Computed values

In$_2$Pt$_2$Sr [C2/m, no. 12], (110) surface plane, 12.1 Å film by BEEF-vdW (remark: doubtful: it includes the strain energy of another functional's geometry) → surface energy 0.8 J/m²